Cd3C2O6 (01-18) surface [R-3c] | DFT (r2SCAN) (remark: perhaps lowered by a distortion) | surface energy 0.17 J/m²
Li8Ca5MgSi4N12 [C2/m], (113) surface | DFT (r2SCAN) | surface energy 1.12 J/m²